DFT results

transition-state theory on rev-vdW-DF2//r2SCAN+rVV10 run on adsorbate-free Si₀.₇₅Ge₀.₂₅(001)-(2×1) with its in-plane lattice constrained to that of Si (−1.0%), reaction SiH2Cl2(g) → SiHCl2* + H* (dissociative adsorption) at the two atoms of one dimer (bare Ge and bare Ge), slab model with a 2.36 nm² lateral cell (remark: r2SCAN+rVV10 missed its lab check on barriers; one random arrangement of the alloy) finished: base-10 logarithm of the per-site rate (s⁻¹, per free site) of barrier crossing from the gas at 1 Torr and 400 °C = -0.6, base-10 logarithm of the per-site rate (s⁻¹, per free site) of barrier crossing from the gas at 1 Torr and 600 °C = -0.1, base-10 logarithm of the per-site rate (s⁻¹, per free site) of barrier crossing from the gas at 1 Torr and 800 °C = 0.3, base-10 logarithm of the per-site rate (s⁻¹, per free site) of barrier crossing from the gas at 1 Torr and 1000 °C = 0.6, lg(k/s⁻¹), adsorbed state → TS, at 400 °C = 7.3, lg(k/s⁻¹), adsorbed state → TS, at 600 °C = 8.3
rev-vdW-DF2//r2SCAN+rVV10 run on clean Cu(111), reaction RuO4 → RuO3* + O* at a full inhibitor layer of HCOOH (bound by HCOOH → CHO2* + ½ H2; 6.7 per nm²), less one molecule per cell,, 1.48 nm² of surface per supercell (remark: not checked against measurements; the inhibitors move aside, over an unknown barrier) finished: reaction energy from the separated reactants to the adsorbed products = -1.74 eV
transition-state theory on HSE06-D3(BJ)//r2SCAN+rVV10 run on β-phase Si₃N₄(0001) with surface group densities of 6.0 nm⁻² (NH₂) and 6.0 nm⁻² (NH), reaction N-BCl2* + NH3 → N-BCl(NH2)* + HCl (co-reactant's ligand exchange; following N-H* + BCl3 → N-BCl2* + HCl; the grafted B is bonded to one NH of the surface), slab model with a 1.50 nm² lateral cell (remark: r2SCAN+rVV10 missed its lab check on barriers; the products lie above the transition state) finished: base-10 logarithm of the per-site rate (s⁻¹, per free site) of barrier crossing from the gas at 1 Torr and 300 °C = 4.8, base-10 logarithm of the per-site rate (s⁻¹, per free site) of barrier crossing from the gas at 1 Torr and 400 °C = 4.2, lg(k/s⁻¹), adsorbed state → TS, at 100 °C = 8.1, lg(k/s⁻¹), adsorbed state → TS, at 200 °C = 9.2, lg(k/s⁻¹), adsorbed state → TS, at 300 °C = 9.8, lg(k/s⁻¹), adsorbed state → TS, at 400 °C = 10.3
ωB97M-V//ωB97X-D3(BJ) run on the gas-phase dissociative electron attachment e⁻ + InMe2(OCH2CF3) → InMe2 + OCH2CF3⁻ (remark: not checked against measurements) finished: thermodynamic threshold energy at 0 K = 1.26 eV
RPBE//r2SCAN+rVV10 run on HfF₄(100) plus one HfF₄ unit, ligand transfer F* + SiCl2(CH3)2 → Cl* + SiFCl(CH3)2, which hands Cl to the added Hf atom (originally bonded to 6 F), periodic surface cell, 1.52 nm² in area (remark: r2SCAN+rVV10 missed its lab check on barriers) finished: Ea from the adsorbed state = 0.75 eV, transition-state energy relative to the separated reactants = 0.86 eV, transition-state energy relative to the adsorbed products = 0.83 eV, Ea,overall (largest rise from any state to a later one, incl. desorption) = 0.86 eV
rev-vdW-DF2 run on AlH3(N(CH3)3) adsorbed on Rh(111) precovered with 6.0 Cl per nm², slab area 1.01 × 10⁻¹⁴ cm² per cell (remark: this method missed its lab check on clean surfaces; an adsorbed state may be short-lived; it may split as it lands) finished: chemisorption or physisorption energy (negative if bound) = -3.50 eV, adsorption energy relative to that on the clean surface (positive = destabilized) = 0.52 eV
r2SCAN with half a core hole run on amorphous InGaZnO_x (In/Ga/Zn molar ratio 1/2/1), O atom (of a hydroxyl; neighbours Ga at 1.87 Å (which has 4 O), Zn at 1.98 Å (4 O); H at 0.987 Å; 0.99 Å from the defect) at interstitial H (charge +1; as a hydroxyl; nearest metals Zn at 2.4 Å, Ga at 2.4 Å, In at 2.4 Å, Ga at 2.8 Å and In at 2.8 Å), 1 eV smearing, energy calibration from the experimental ZnO peak position (remark: not checked against measurements; a learned potential made the glass) finished: absorption cross-section at the only O K-edge peak = 1.44 Mb
DFT-r2SCAN run on F-doped InGaZnO₄ (R3m, 6.25% of O sites substituted, 3.1×10²¹ cm⁻³), crystal with Ga and Zn in separate layers, periodic array of neutral dopants, site beside 1 Ga and 3 Zn, at the undoped r2SCAN lattice, site symmetry 3m, no spin-orbit coupling (remark: not checked against measurements; another form is close in energy, and other methods may prefer it) finished: valence band edge shift due to doping (lowest split component) = -0.994 eV, spectral weight of the lowest sublevel of the split valence band edge = 8 %, energy of the second-lowest VBM-derived level in the doped crystal relative to the undoped VBM = -0.276 eV, second-lowest-sublevel spectral weight of the split valence band edge Ev = 70 %
DFT-HSE06 run on IGZO (No. 10), N_O, Ga and Zn ordered in rows, charge +1, spin 1, on the O site with 2 Ga and 2 Zn at a mean 1.99 Å, about Cs symmetry, nucleus: Zn with 3 O at 1.95 to 1.97 Å and 1 N at 2.04 Å, 2.04 Å from the atom with the most spin, mean of 2 alike (remark: this charge is never the stable one; the isotropic part lacks core polarization) finished: ⁶⁷Zn principal hyperfine coupling constant (smallest in magnitude) = -9.61 MHz, intermediate-magnitude principal value of the ⁶⁷Zn hyperfine tensor = -19.5 MHz, largest-magnitude principal value of the ⁶⁷Zn hyperfine tensor = -23.8 MHz
HSE06 on r2SCAN+rVV10 geometries run on Pca2_1 HfO₂ (001) slab in vacuum (6 cation layers), biaxially strained by -3%, positive and negative faces capped with OH⁻ and H⁺ respectively, 1 of each per 25 Å² cell, polar axis [001] (remark: not checked against measurements; sensitive to the arrangement of H) finished: vacuum level (VL) offset of the +P face with respect to the −P face = -0.53 eV
optB88-vdW//rev-vdW-DF2 run on Ta(CH₃)₃Cl₂* → Ta(CH₃)₂Cl₂* + CH₃* on the N-terminated ε-TaN(10-11) surface (remark: this method puts whole depositions too far uphill) finished: energy change of the surface reaction, each species adsorbed on its own = -1.08 eV
RPBE//rev-vdW-DF2 run on BO on Co/Si-terminated CoSi(100) (remark: the same calculation in rev-vdW-DF2 missed its lab check) finished: formation energy w.r.t. BH₃(g) + H₂O(g) + H₂(g) = -1.24 eV
DFT-r2SCAN run on H_i in a-Ga-Zn-O (Ga:Zn = 5:1), Ga–H–Ga bridge in charge state -1, bonds of 1.57 and 2.10 Å, min. H···O separation 2.46 Å (remark: a learned potential made the glass; this method's wavenumbers just missed their lab check) finished: top harmonic frequency among the H vibrations = 1873 1/cm, Bader charge on H = -0.44 e
transition-state theory on rev-vdW-DF2//r2SCAN+rVV10 run on clean W(110), reaction Mo(NtBu)2(NMe2)2 → Mo(NtBu)2(NMe2)* + NMe2* (Mo(NtBu)2(NMe2)2 = bis(tert-butylimido)bis(dimethylamido)molybdenum) at a full inhibitor layer of butylphosphonic acid (bound by BuPO3H2 → PC4H10O3* + ½ H2; 5.4 per nm²), cell footprint 1.48 nm², gas pressure set to 10 Pa (remark: not checked against measurements; a surface atom is drawn up, over an unknown barrier; from a constrained structure, not a true saddle; its electronic state is in doubt; with estimated vibrations) finished: log10 of the first-order rate constant for reaction of the adsorbed species, in s⁻¹, at 250 °C = -100.2
HISS run on a C dangling bond (backed by three Si) near the interface of SiO2 on the polar faces of 4H-SiC (model 2), 0.9 Å into the 4H-SiC from interface 2, the C face, (000-1), of 4H-SiC against SiO2 (remark: one site in one model; shallow levels aren't counted) finished: stable charge state q at EF = EV (4H-SiC) = 0.00 e, stable charge state at the CBM of 4H-SiC = -1 e
DFT (LDA) run on polar orthorhombic (Pca21) HfO2 with Si on 6.25% of the cation sites, stress-free, one quasi-random Hf30Si2O64 cell, single domain, axis 1 the long one and 3 along the polarization as counted from fluorite (remark: not checked against measurements) finished: elastic constant C11 = 350 GPa, elastic constant C22 = 392 GPa, elastic constant C33 = 396 GPa, elastic constant C23 = 142 GPa, elastic constant C13 = 113 GPa, elastic constant C12 = 141 GPa
ωB97M-V//ωB97X-D3(BJ) run on Cl-atom loss on electron ionization of gaseous SbCl₃(OH₂) (products: SbCl₂(OH₂)⁺ + Cl + 2 e⁻) (remark: not checked against measurements) finished: thermodynamic threshold energy at 0 K = 10.55 eV
LDA on r2SCAN+rVV10 geometries run on Be in place of Al at the 180° domain wall on (21-30) in wurtzite AlN, an IDB* with a kink every 2½ cells, whose step moves those kinks, charge -1, one defect per 82 Å² of wall (remark: not checked against measurements) finished: DW migration barrier, defect-free, same wall area = 0.976 eV
transition-state theory on rev-vdW-DF2//r2SCAN+rVV10 run on non-crystalline SiO₂ with 4.1 surface OH groups per square nanometer, reaction O-H* + Ge2H6 → O-GeH2(GeH3)* + H2, cell footprint 1.45 nm², gas pressure set to 10 Pa (remark: this method missed its lab check on sticking probabilities; one patch of a glass that a learned potential made; the slab has a lower form) finished: log10(net TOF / s⁻¹) at 150 °C, without competing reactions = -13.5, log10(net TOF / s⁻¹) at 250 °C, without competing reactions = -11.0, log10(net TOF / s⁻¹) at 350 °C, without competing reactions = -9.2, log10(net TOF / s⁻¹) at 450 °C, without competing reactions = -7.9
HSE06 ΔSCF on r2SCAN geometries run on HfSiO4 (I41/amd), vacancy of O next to a vacancy of O, charge 0, atom: Si with 2 O at 1.70 Å, 1.5 Å from the defect (remark: such values missed their lab check; the frozen core may make Si's shifts 10 to 20% too large) finished: Si 2p XPS chemical shift relative to the defect-free host = -1.98 eV
DFT-PBEsol run on C14 Laves phase KNa₂, structure optimized with r2SCAN (remark: a lower, magnetic state may exist) finished: Fermi velocity averaged over the Fermi surface = 7.14 ×10⁵ m/s
r2SCAN with HSE06 band edges run on PZT 50/50 (No. 160), Hf_Ti finished: highest stable defect charge state = 1 e, lowest charge state that is stable = 0.00 e
DFT-HSE06 run on BN (F-43m), vacancy of N, charge +2, spin 1/2, about Td symmetry, nucleus: N with 4 B at 1.54 to 1.57 Å, 3.78 Å from the atom with the most spin, mean of 12 alike finished: isotropic part of the nitrogen-14 hyperfine tensor = 1.05 MHz, ¹⁴N anisotropic hyperfine constant b (A∥ = a + 2b) = 0.14 MHz, ¹⁴N nuclear quadrupole coupling constant = 0.14 MHz, η_EFG = 0.33, Voronoi atomic spin population ρ = 0.002 electrons, site-projected net spin of p character (PAW sphere) = 0.001 electrons
r2SCAN+rVV10 run on vacuum-separated ZrO₂ (001) slab containing 6 cation layers and constructed from the monoclinic structure (space group P21/c), +1.5% equibiaxial strain, adsorbate-free (remark: not checked against measurements) finished: cation Bader charge averaged over cation layer 1 on both sides (layer 1 = outermost) = 2.60 e, cation Bader charge averaged over cation layer 2 on both sides (layer 1 = outermost) = 2.67 e, cation Bader charge averaged over cation layer 3 on both sides (layer 1 = outermost) = 2.67 e
ωB97M-V/SMD//B3LYP-D4 with 12 explicit outer waters and a learned potential's vibrations run on aqueous conversion of [Sb(C5H7O2)(OH)2] (seesaw, singlet, ligand bound by 2 carbonyl O) to [Sb(C5H7O2)(OH)2(H2O)] (square pyramidal, singlet, ligand bound by 2 carbonyl O), balanced by liquid water; ligand, in any protonation state: acetylacetonate (remark: not checked against measurements; unsure by about 10 kJ/mol) finished: standard Gibbs energy change at 25 °C = 0.0 kJ mol⁻¹
DFT-r2SCAN run on amorphous Ga-Zn oxide (Ga:Zn = 1:1), Zn atom (with a share of the trapped electrons; neighbours O at 2.01, 2.20 and 2.27 Å; nearest metal Zn at 2.49 Å; 2.59 Å from the defect) at interstitial H (charge -1; as a hydroxyl; nearest metals Zn at 2.5 Å, Ga at 2.6 Å, Zn at 2.6 Å, Zn at 2.6 Å and Zn at 2.6 Å) (remark: not checked against measurements; a learned potential made the glass; it may ionize in a larger cell; metals trap two of the electrons, and in HSE06 such forms are almost never as stable as charge +1; includes a lasting rearrangement of the glass; without the cell's charged background, about 0.2 eV higher per unit of positive charge; with the core hole its sign may differ) finished: initial-state Zn 1s binding energy relative to the average for zinc in the defect-free film = 0.45 eV, initial-state Zn 1s core-level binding energy shift relative to the same atom in the defect-free structure = -0.03 eV
DFT-r2SCAN run on aluminum (No. 225), (111) cleavage through a layer of substitutional Au on Al sites, Γ_Au = 3.63 nm⁻² (1 per 4 primitive 2D cells), cell charge q = 0, cut between atomic planes spaced by 2.30 Å, post-cleavage state with Au on the geometry-optimized surface finished: Bader charge on Au = -1.95 e, nearest Au–Al separation = 2.777 Å, height h_Au above the highest host surface atom = -0.10 Å
rev-vdW-DF2 run on loss of one I atom from adsorbed SiF₃I to the surface, forming SiF₃* and I*, on Si-terminated NiSi₂(111) finished: breaking Si-I bond distance at the TS = 2.57 Å, TS imaginary mode frequency with a frozen slab (absolute value) = 54 1/cm, net QTAIM charge on the adsorbate in the transition state = -0.26 e, E_ZPE(TS) − E_ZPE(IS) = -0.02 eV
DFT-r2SCAN run on amorphous In-Ga oxide (In:Ga = 1:2), O atom (bonded to 1 In and 2 Ga; 1.74 Å from the defect) at interstitial H (charge -1; as a hydroxyl; nearest metals Ga at 2.3 Å, Ga at 2.6 Å, Ga at 2.7 Å, In at 2.8 Å and Ga at 3.1 Å) (remark: not checked against measurements; a learned potential made the glass; metals trap two of the electrons, and in HSE06 such forms are almost never as stable as charge +1; includes a lasting rearrangement of the glass; without the cell's charged background, about 0.2 eV higher per unit of positive charge; with the core hole its sign may differ) finished: initial-state O 1s binding energy relative to the average for oxygen in the defect-free film = 0.49 eV, initial-state O 1s core-level binding energy shift relative to the same atom in the defect-free structure = 0.47 eV
rev-vdW-DF2 run on *CH₃CO → *CH₃C + *O over Ir(111) finished: breaking C-O bond distance at the TS = 1.90 Å, TS imaginary mode frequency with a frozen slab (absolute value) = 495 1/cm, net QTAIM charge on the adsorbate in the transition state = -0.68 e, E_ZPE(TS) − E_ZPE(IS) = -0.07 eV
HSE06-D3(BJ)//r2SCAN+rVV10 run on Si(111), with one H on each top Si atom, etch step (*Si)3SiH + Cl2(g) → (*Si)3SiCl + HCl(g) (Cl2 replacing H), 1.15 nm² cell (remark: not checked against measurements) finished: adsorption energy of the unreacted molecule (negative = exothermic) = -0.24 eV, reaction energy from the separated reactants to the separated products = -2.80 eV, reaction energy with products still adsorbed, relative to the separated reactants = -2.93 eV, desorption energy of the gaseous reaction product = 0.13 eV
rev-vdW-DF2 run on substitutional Hf at the Ti site 1.3 Å below the Al-terminated γ-TiAl(110) surface, planes indexed using the cell with four atoms finished: perpendicular height of hafnium measured from the outermost atoms of the clean surface = -1.20 Å, Hf offset from the lattice site = 0.11 Å, Hf–Ti nearest-neighbour distance = 2.84 Å, Hf–Al nearest-neighbour distance = 2.85 Å, Hf Bader charge = 0.40 e, largest shift in a host atom's position = 0.11 Å